Computed values

r²SCAN on HSE06 geometries run on monoclinic HfO2 (P21/c), (v_O + S_O) complex, charge -1, spin 1/2, on the O site with 3 Hf at a mean 2.08 Å and the O site with 3 Hf at a mean 2.08 Å, about C1 symmetry, nucleus: Hf with 6 O at 2.04 to 2.31 Å and 1 S at 2.40 Å, 4.46 Å from the atom with the most spin (remark: hardly checked against measurements for such a metal; this charge is never the stable one; the orbital term is left out, and may be large; the isotropic part lacks core polarization) finished: Hf-177 isotropic HFCC = 24.5 MHz, axial part (A∥ − A_iso)/2 of the ¹⁷⁷Hf hyperfine tensor = 1.36 MHz